[harmonic transition-state theory on optB88-vdW//rev-vdW-DF2] the reaction Ru(C2H5)Cp(CO)2* → Ru(C2H4)Cp(CO)2* + H* on Ru(0001) precovered with 7.5 NH per nm², 1.59 nm² cell (remark: the same calculation in rev-vdW-DF2 missed its lab check on clean surfaces' barriers; may be too fast, as any rise to the separated fragments isn't counted): log10 of the forward rate constant in s⁻¹ (200 °C) = 1.7, log10 of the forward rate constant in s⁻¹ (300 °C) = 3.5, log10 of the forward rate constant in s⁻¹ (400 °C) = 4.7, log10 of the reaction probability per collision from the gas (300 °C, if the layer doesn't block it) = -0.6
[harmonic transition-state theory on r2SCAN+rVV10//rev-vdW-DF2] the reaction SiCl2N(C(CH3)(NCH3))(CH3)* → Me-amd* + SiCl2* on Si-terminated NiSi2(111), Me-amd: N,N'-dimethylacetamidinate (remark: the same calculation in rev-vdW-DF2 missed its lab check on barriers): log10 of the forward rate constant in s⁻¹ (200 °C) = 3.5, log10 of the forward rate constant in s⁻¹ (300 °C) = 5.2, log10 of the forward rate constant in s⁻¹ (400 °C) = 6.4, log10 of the backward rate constant in s⁻¹ (300 °C, per site at unit coverages) = 6.4